{"formula": "AuNiTi2", "sg": "P4mm, No. 99", "case": "(100)-plane biaxial strain: -2.4%", "xc": "MACE-MPA-0 (machine-learned potential)", "lowest Γ-point phonon frequency excluding acoustic modes (imaginary reported as negative) [cm-1]": 114.5}
{"formula": "Si5CGe4", "sg": "R3m, No. 160", "case": "-3% [0001] uniaxial strain", "xc": "SevenNet-l3i5 (machine-learned potential)", "lowest Γ-point phonon frequency excluding acoustic modes (imaginary reported as negative) [cm-1]": 55.98}
{"formula": "PbGe2Te3", "sg": "Cm, No. 8", "xc": "DFT-PBEsol", "lowest Γ-point phonon frequency excluding acoustic modes (imaginary reported as negative) [cm-1]": 37.61}
{"formula": "Te2Se", "sg": "R3m, No. 160", "case": "(0001)-plane biaxial strain: -2.4%", "xc": "r2SCAN+D3(BJ)", "lowest Γ-point phonon frequency excluding acoustic modes (imaginary reported as negative) [cm-1]": 87.56, "average lattice thermal conductivity at 300 K [W m⁻¹ K⁻¹]": 3.188, "in-plane (⊥ c) lattice thermal conductivity at 300 K [W m⁻¹ K⁻¹]": 4.253, "c-axis lattice thermal conductivity at 300 K [W m⁻¹ K⁻¹]": 1.056, "direction-averaged lattice contribution to the thermal conductivity at 300 K with every element isotopically pure [W m⁻¹ K⁻¹]": 3.211}
{"formula": "Cs2SeI4", "sg": "I4/mmm, No. 139", "case": "(001)-plane biaxial strain: +2.4%", "xc": "optB88-vdW", "lowest Γ-point phonon frequency excluding acoustic modes (imaginary reported as negative) [cm-1]": 11.95}
{"formula": "V2MoS6", "sg": "R-3, No. 148", "case": "+0.8% [11-20] uniaxial strain", "xc": "rVV10", "lowest Γ-point phonon frequency excluding acoustic modes (imaginary reported as negative) [cm-1]": -38.76}
{"formula": "Nb2S", "sg": "P4/nmm, No. 129", "case": "+2% [110] uniaxial strain", "xc": "rVV10", "lowest Γ-point phonon frequency excluding acoustic modes (imaginary reported as negative) [cm-1]": 60.56}
{"formula": "Li2NaRbSe2", "sg": "P4mm, No. 99", "xc": "PET-OMat-S (machine-learned potential)", "lowest Γ-point phonon frequency excluding acoustic modes (imaginary reported as negative) [cm-1]": 65.48, "average lattice thermal conductivity at 300 K [W m⁻¹ K⁻¹]": 1.288, "in-plane (⊥ c) lattice thermal conductivity at 300 K [W m⁻¹ K⁻¹]": 1.663, "c-axis lattice thermal conductivity at 300 K [W m⁻¹ K⁻¹]": 0.538, "direction-averaged lattice contribution to the thermal conductivity at 300 K with every element isotopically pure [W m⁻¹ K⁻¹]": 1.299}
{"formula": "Li2NaBrI2", "sg": "I4/mmm, No. 139", "xc": "r2SCAN+D3(BJ)", "lowest Γ-point phonon frequency excluding acoustic modes (imaginary reported as negative) [cm-1]": 50.12, "mean clamped-ion dielectric constant": 3.473, "mean long-wavelength refractive index": 1.863, "ne − no": -0.019}
{"formula": "MoW2V2Ta", "sg": "Amm2, No. 38", "xc": "DFT-PBEsol", "lowest Γ-point phonon frequency excluding acoustic modes (imaginary reported as negative) [cm-1]": 123.0, "λe-ph": 0.396, "300 K electron mean free path [nm]": 8.679}
{"formula": "rock salt indium monoselenide", "case": "(001)-plane biaxial strain: +0.75%", "xc": "DFT-r2SCAN", "lowest Γ-point phonon frequency excluding acoustic modes (imaginary reported as negative) [cm-1]": 81.21}
{"formula": "In2Sr2PAs", "sg": "P-6m2, No. 187", "case": "at the lattice parameters of Sr2Au2PAs", "xc": "DFT-PBEsol", "lowest Γ-point phonon frequency excluding acoustic modes (imaginary reported as negative) [cm-1]": -79.78}
{"formula": "NbHf2Se2Te4", "sg": "P3m1, No. 156", "case": "+1% [11-20] uniaxial strain", "xc": "rVV10", "lowest Γ-point phonon frequency excluding acoustic modes (imaginary reported as negative) [cm-1]": 18.40}
{"formula": "H6O2ICl", "sg": "R3m, No. 160", "case": "-3% biaxial strain in (0001), no Poisson relaxation", "xc": "HSE06+D3", "lowest Γ-point phonon frequency excluding acoustic modes (imaginary reported as negative) [cm-1]": 69.05}
{"formula": "MgCa2N2", "sg": "C2/m, No. 12", "xc": "DFT-HSE06", "lowest Γ-point phonon frequency excluding acoustic modes (imaginary reported as negative) [cm-1]": 142.7}
{"formula": "CsCl-type ruthenium monosilicide", "case": "-2.4% [111] uniaxial strain", "xc": "DFT-PBEsol", "lowest Γ-point phonon frequency excluding acoustic modes (imaginary reported as negative) [cm-1]": 217.8}
{"formula": "Ga2SSe2", "sg": "Cm, No. 8", "xc": "PET-OMAD-S (machine-learned potential)", "lowest Γ-point phonon frequency excluding acoustic modes (imaginary reported as negative) [cm-1]": 25.57, "average lattice thermal conductivity at 300 K [W m⁻¹ K⁻¹]": 4.313, "direction-averaged lattice contribution to the thermal conductivity at 300 K with every element isotopically pure [W m⁻¹ K⁻¹]": 4.398}
{"formula": "BeCd2ZnTe4", "sg": "R3m", "case": "+1% biaxial strain in the (0001) plane", "xc": "DFT-HSE06", "lowest Γ-point phonon frequency excluding acoustic modes (imaginary reported as negative) [cm-1]": 28.45}
{"formula": "Sn3PtLa2", "sg": "Imm2, No. 44", "xc": "DFT-r2SCAN", "lowest Γ-point phonon frequency excluding acoustic modes (imaginary reported as negative) [cm-1]": -49.21}
{"formula": "AlGa2InN2As2", "sg": "Pm, No. 6", "case": "at 2 GPa", "xc": "DFT-r2SCAN", "lowest Γ-point phonon frequency excluding acoustic modes (imaginary reported as negative) [cm-1]": 54.37}
{"formula": "Ti2CN4", "sg": "P-3m1, No. 164", "xc": "PET-OMAD-S (machine-learned potential)", "lowest Γ-point phonon frequency excluding acoustic modes (imaginary reported as negative) [cm-1]": 150.2}
{"formula": "La3As2Se", "sg": "Immm", "case": "on the lattice of La3As2S", "xc": "DFT-PBEsol", "lowest Γ-point phonon frequency excluding acoustic modes (imaginary reported as negative) [cm-1]": 85.01}
{"formula": "Al2Se2ClBr", "sg": "Cm, No. 8", "case": "at the lattice parameters of Al2Te2ClBr", "xc": "PBEsol+D3(BJ)-ATM", "lowest Γ-point phonon frequency excluding acoustic modes (imaginary reported as negative) [cm-1]": 38.02}
{"formula": "YSr3O", "sg": "Pm-3m, No. 221", "xc": "DFT-PBEsol", "lowest Γ-point phonon frequency excluding acoustic modes (imaginary reported as negative) [cm-1]": 44.18}